DFT results

## Fm-3m K2O(111) on P21/c La2SiO5(100)
r²SCAN+rVV10 with HSE06 band edges results
valence-band offset (film minus the substrate): 1.11 eV
conduction-band offset (film minus the substrate): -1.91 eV